Calculated properties

1. β-Si3N4(0001) with 6.0 NH2 and 6.0 NH per nm², reaction N-H* + VCl4 → N-VCl3* + HCl (first ligand exchange), 1.50 nm² cell: RPBE//r2SCAN+rVV10 (remark: r2SCAN+rVV10 missed its lab check on barriers; a lower path may exist; other bonds change too) reverse activation energy from the adsorbed products 1.23 eV
2. a regular Si-O bond near the interface of amorphous HfO2 on amorphous SiO2, 1.3 Å into the amorphous SiO2 from interface 1, total charge 0, reaction: among the atoms of Si-O + HCl, a step that breaks Cl-H and forms O-H and Si-Cl: RPBE (remark: one path at one site in one model; a more direct path may be much lower; the climb out of an intermediate well exceeds this barrier; more than one step, with one saddle converged; not checked against measurements) reverse reaction barrier 0.29 eV
3. chlorine-passivated Ge(100)-2×1 surface with one chlorine atom on each dimer atom, etch step (*Ge)2GeCl2 + H2O(g) → (*Ge)GeCl2(OH) + *GeH (H2O breaking the Ge-Ge back bond; once the site has reacted with 1 Cl2), 1.28 nm² cell: rev-vdW-DF2//r2SCAN+rVV10 (remark: r2SCAN+rVV10 missed its lab check on barriers; a higher saddle may lie on the way; includes the strain of a crowded layer; the saddle covers only a later part of the step; the saddle covers only part of the step) reverse barrier height 0.61 eV
4. otherwise saturated H/Si(110) surface, reaction SnH3* + H* → SnH2* + H2(g) (elimination from an adsorbed fragment; the group's H leaves with the other site's H) at two bonded surface atoms (Si-SnH3 and Si-H), 1.25 nm² cell: r2SCAN+rVV10 (remark: not checked against measurements; the path's product lies well above the lowest) reverse activation energy relative to the adsorbed products 0.07 eV
5. H-passivated Al0.25Ga0.75N(0001) (2×2) surface with N adatoms, reaction Mg(C5H5)2(g) + H* → MgC5H5* + C5H6(g) (exchange with a surface group; the molecule's C atom bonds to the surface group's H atom, and the rest of the molecule stays on the surface) at a surface N adatom, 1.04 nm² cell: HSE06-D3(BJ)//r2SCAN+rVV10 (remark: not checked against measurements; a higher saddle may lie on the way; one random arrangement of the alloy; the saddle covers only a later part of the step; the saddle covers only part of the step) reverse activation energy from the adsorbed products 0.58 eV
6. a-SiO2 surface, OH coverage 4.1 nm⁻², reaction O-H* + SiMe3(NEt2) → O-SiMe3* + HNEt2 (first ligand exchange), 1.45 nm² cell: ωB97M-V//r2SCAN+rVV10 with a CCSD(T) cluster correction (remark: r2SCAN+rVV10 missed its lab check on barriers; a higher saddle may lie on the way; one patch of a glass that a learned potential made; the reference surface relaxed to a lower form; the saddle covers only a later part of the step; the saddle covers only part of the step) reverse activation energy from the adsorbed products 0.94 eV
7. V_O near the a-ZrO2/a-Al2O3 interface, 1.9 Å into the amorphous Al2O3 from interface 1, total charge +2, reaction: H in the O vacancy + H on a nearby anion → the vacancy + H2: HISS (remark: one path at one site in one model; an end point may not be fully relaxed; the products have a lower arrangement; not checked against measurements) reverse reaction barrier 0.13 eV
8. hydroxylated monoclinic HfO2(001), with 7.6 bridging OH per nm², reaction O-H* + HfCl4 → O-HfCl3* + HCl (first ligand exchange), 1.06 nm² cell: r2SCAN+rVV10 (remark: this method missed its lab check on barriers; a higher saddle may lie on the way; a lower path may exist; the saddle covers only a later part of the step; the saddle covers only part of the step) reverse activation energy from the adsorbed products 0.63 eV
9. (OH + H)/AlN(10-10) (1 OH per top Al site, 1 H per top N site), etch step *Al + *NH + HCl(g) + H2O(g) → *Al-Cl + *NH-H + H2O(g) (HCl splitting its H-Cl bond over Al and NH, with H2O as the proton's relay), 0.93 nm² cell: RPBE//r2SCAN+rVV10 (remark: not checked against measurements; a higher saddle may lie on the way; a lower path may exist; the saddle covers only a later part of the step; the saddle covers only part of the step; the surface is metastable, as it has a lower form) reverse activation energy relative to the adsorbed products 0.27 eV
10. Ge3≡Ge• dangling bond near the HfO2/Ge(001) interface, 0.7 Å into the Ge from interface 2, the lower (001) face of Ge against HfO2, total charge +1, reaction: Ge-H → bare Ge + H in a nearby bond: HSE06 (remark: one path at one site in one model; an end point may not be fully relaxed; the path dips below its end; a carrier stays in the bands, so the reacting atoms have another charge; not checked against measurements) reverse reaction barrier 0.34 eV, reaction energy 1.33 eV
11. Ge DB (Si3≡Ge•) near the relaxed-Si0.75Ge0.25(001)/SiO2 interface, 0.5 Å into the Si0.75Ge0.25 from interface 2, total charge 0, reaction: Ge• + HF → Ge-F + H: LC-ωPBE (remark: one path at one site in one model; the released atom ends up bonded, not free; the products have a lower arrangement; not checked against measurements) reverse reaction barrier 1.56 eV, reaction energy -0.11 eV
12. an In dangling bond (backed by two As and two O) near the interface of Al2O3 on In-terminated InAs(001), 1.0 Å into the InAs from interface 1, the upper cation-terminated (001) face of InAs against Al2O3, total charge +1, reaction: In-H + H on an anion → bare In + H2: HISS (remark: one path at one site in one model; may include a change elsewhere in the stack; not checked against measurements) reverse reaction barrier 0.84 eV